monoclinic Y4FeAs4O in Cm, monoclinic was studied in r2SCAN+rVV10, where its magnetic moment equals 0.00 μB per atom.
orthorhombic YFeO3 was studied in r2SCAN, where its maximum on-site magnetic moment equals 3.80 Bohr magnetons, its J_s equals 0.00 T and its energy of the lowest non-ferromagnetic order relative to the ferromagnetic state equals -279 meV per magnetic atom. When it is measured, the saturation magnetisation is 0.011 T (300 K, weak ferromagnet, canted sublattices).
cubic Cu2O in Fd-3m, cubic was studied in r2SCAN+rVV10, where its calculated direct band gap equals 1.25 eV. Experiment gives Cu2O (Pn-3m) a band gap of 2.12 eV (300 K).
monoclinic ZnGa2SiS6 in C2, monoclinic (no spin) was studied in r2SCAN+rVV10, where its formation energy per atom equals -0.84 eV per atom.